Calculated properties

compound, case, functional, remark, average high-frequency dielectric constant ε∞
tetragonal (P42/nmc) ZrO2 with Ba on 9.38% of the cation sites and compensating vacancies on 4.69% of the O sites, "stress-free, one quasi-random Zr29Ba3O61 cell", r2SCAN+rVV10, "not checked against measurements; the tetragonal cell is distorted, and is tetragonal only on average", 4.95
"(In, Ta) co-doped monoclinic ZrO2 (P21/c) with 3.12% In and 3.12% Ta on the cation sites", "zero pressure, one Zr30InTaO64 SQS", DFT-r2SCAN, not checked against measurements, 4.86
tetragonal (P42/nmc) HfO2, "clamped to the polar phase's (101) plane at -2% biaxial strain, in its own lowest orientation", DFT-PBEsol, not checked against measurements, 5.18
"aluminum-doped tetragonal HfO2 (P42/nmc) with a dopant cation fraction of 6.25%, compensating oxygen vacancies at a site fraction of 1.56% and the dopants filling neighboring cation planes one by one along the polar phase's c direction", "variable-cell relaxation to zero stress, Hf30Al2O63 supercell", DFT (LDA), "not checked against measurements; the tetragonal cell is distorted, and is tetragonal only on average", 5.03
yttrium- and germanium-doped Pca2_1 Hf0.5Zr0.5O2 with the two dopants on 12.5% and 6.25% of the cation sites respectively and 3.12% of the O sites vacant for charge compensation, "zero pressure, one Hf13Zr13Y4Ge2O62 SQS", r2SCAN+rVV10, not checked against measurements, 4.67
"tetragonal (P42/nmc) ZrO2 with Y on 3.12% of the cation sites, Sc on 3.12% of the cation sites and compensating vacancies on 1.56% of the O sites", "stress-free, one quasi-random Zr30YScO63 cell", DFT-PBEsol, not checked against measurements, 5.52
"titanium-doped ZrO2, monoclinic P21/c polymorph, 3.12% cation-site doping", "zero pressure, one Zr31TiO64 SQS", DFT (LDA), not checked against measurements, 5.36
"HfO2:(Y,F) in the polar Pca2₁ phase, 12.5% cation-site Y and 6.25% anion-site F", "zero pressure, one Hf28Y4O60F4 SQS", DFT (LDA), not checked against measurements, 4.91
polar orthorhombic (Pca21) ZrO2 with Sn on 25% of the cation sites, "stress-free, one quasi-random Zr24Sn8O64 cell", DFT-r2SCAN, not checked against measurements, 4.80
"P21/c ZrO2 with 6.25% of the cations replaced by Zn, charge-balanced by O vacancies at 3.12% site concentration", "zero pressure, one Zr30Zn2O62 SQS", DFT (LDA), not checked against measurements, 5.19
"HfO2, tetragonal, S.G. P42/nmc, 18.8% of cation sites occupied by Ce", "zero pressure, one Hf26Ce6O64 SQS", DFT-HSE06, "not checked against measurements; the tetragonal cell is distorted, and is tetragonal only on average", 4.68
"Hf0.5Zr0.5O2 in the tetragonal P42/nmc structure with Ba replacing 3.12% of the cations, charge-balanced by vacancies on 1.56% of the O sites", "εxx = εyy = +2% referred to the polar phase's (111) plane, this phase's own lowest-energy orientation, one SQS realization, Zr16Hf15BaO63", DFT (LDA), "not checked against measurements; the tetragonal cell is distorted, and is tetragonal only on average", 5.30
"Ca/Nb co-substituted Pca2₁ Hf0.5Zr0.5O2 (Ca on 6.25% of cation sites, Nb on 12.5% of cation sites)", "zero pressure, one Hf13Zr13Nb4Ca2O64 SQS", DFT-HSE06, not checked against measurements, 4.64
Ti-doped polar orthorhombic ZrO2 (Pca2₁) with Ti on 12.5% of cation sites, "zero pressure, one Zr28Ti4O64 SQS", r2SCAN+rVV10, not checked against measurements, 5.27
tetragonal (P42/nmc) Hf0.5Zr0.5O2 with La on 6.25% of the cation sites and compensating vacancies on 1.56% of the O sites, "clamped to the polar phase's (111) plane at +1% biaxial strain, in its own lowest orientation, one quasi-random Hf15Zr15La2O63 cell", DFT-r2SCAN, "not checked against measurements; the tetragonal cell is distorted, and is tetragonal only on average", 4.82
B-doped polar orthorhombic ZrO2 (Pca2₁) with B on 6.25% of cation sites and charge-compensating vacancies on 1.56% of O sites, "zero pressure, one Zr30B2O63 SQS", DFT-r2SCAN, not checked against measurements, 4.87
"Hf0.5Zr0.5O2:(Al,F) in the polar Pca2₁ phase, 3.12% cation-site Al and 1.56% anion-site F", "zero pressure, one Zr16Hf15AlO63F SQS", r2SCAN+rVV10, not checked against measurements, 4.82
tetragonal (P42/nmc) Hf0.5Zr0.5O2 with Mn on 3.12% of the cation sites and compensating vacancies on 1.56% of the O sites, "stress-free, one quasi-random Zr16Hf15MnO63 cell", DFT (LDA), not checked against measurements, 5.43
"tetragonal (P42/nmc) HfO2 with Y on 3.12% of the cation sites, Sc on 3.12% of the cation sites and compensating vacancies on 1.56% of the O sites", "stress-free, one quasi-random Hf30YScO63 cell", r2SCAN+rVV10, "not checked against measurements; the tetragonal cell is distorted, and is tetragonal only on average", 4.69
t-phase (P42/nmc) HfO2 with Al and Ti dopants on 12.5% and 6.25% of the cation sites and compensating vacancies on 3.12% of the O sublattice, "zero pressure, one Hf26Al4Ti2O62 SQS", r2SCAN+rVV10, "not checked against measurements; the tetragonal cell is distorted, and is tetragonal only on average", 4.60
"Hf0.5Zr0.5O2 in the tetragonal P42/nmc structure with Lu replacing 6.25% of the cations, charge-balanced by vacancies on 1.56% of the O sites", "zero pressure, one Hf15Zr15Lu2O63 SQS", r2SCAN+rVV10, not checked against measurements, 4.89
"W:Hf0.5Zr0.5O2, tetragonal P42/nmc, 6.25% cation-site substitution with 3.12% cation-site vacancies as charge compensation", "zero pressure, one Zr15Hf14W2O64 SQS", r2SCAN+rVV10, "not checked against measurements; the tetragonal cell is distorted, and is tetragonal only on average", 4.93
tetragonal (P42/nmc) HfO2 with Y on 3.12% of the cation sites and Nb on 3.12% of the cation sites, "stress-free, one quasi-random Hf30YNbO64 cell", DFT-r2SCAN, not checked against measurements, 4.75
Ba-doped polar orthorhombic Hf0.75Zr0.25O2 (Pca2₁) with Ba on 3.12% of cation sites and charge-compensating vacancies on 1.56% of O sites, "zero pressure, one Hf23Zr8BaO63 SQS", r2SCAN+rVV10, not checked against measurements, 4.79
ZrO2 in the tetragonal P42/nmc phase, "polar-phase (001) in-plane lattice, ε∥ = +1%, this phase in its lowest-energy epitaxial orientation", DFT (LDA), not checked against measurements, 5.52
"(Sc, Nb) co-doped monoclinic HfO2 (P21/c) with 6.25% Sc and 6.25% Nb on the cation sites", "zero pressure, one Hf28Sc2Nb2O64 SQS", DFT-r2SCAN, not checked against measurements, 4.67
"P21/c HfO2 with 6.25% of the cations replaced by Cr, charge-balanced by O vacancies at 1.56% site concentration", "zero pressure, one Hf30Cr2O63 SQS", r2SCAN+rVV10, not checked against measurements, 4.60
t-phase (P42/nmc) ZrO2 with La and Ga dopants on 6.25% and 6.25% of the cation sites and compensating vacancies on 3.12% of the O sublattice, "zero pressure, one Zr28La2Ga2O62 SQS", r2SCAN+rVV10, "not checked against measurements; the tetragonal cell is distorted, and is tetragonal only on average", 4.95
"HfO2 in the tetragonal P42/nmc structure with Pb replacing 3.12% of the cations, charge-balanced by vacancies on 1.56% of the O sites", "zero pressure, one Hf31PbO63 SQS", DFT-HSE06, "not checked against measurements; the tetragonal cell is distorted, and is tetragonal only on average", 4.48
Pb-doped polar orthorhombic ZrO2 (Pca2₁) with Pb on 9.38% of cation sites and charge-compensating vacancies on 4.69% of O sites, "zero pressure, one Zr29Pb3O61 SQS", r2SCAN+rVV10, not checked against measurements, 5.19
tetragonal (P42/nmc) ZrO2 with Bi on 6.25% of the cation sites and compensating vacancies on 1.56% of the O sites, "stress-free, one quasi-random Zr30Bi2O63 cell", DFT-PBEsol, not checked against measurements, 5.70
polar orthorhombic (Pca21) Hf0.75Zr0.25O2 with La on 6.25% of the cation sites and compensating vacancies on 1.56% of the O sites, "stress-free, one quasi-random Hf23Zr7La2O63 cell", DFT-r2SCAN, not checked against measurements, 4.75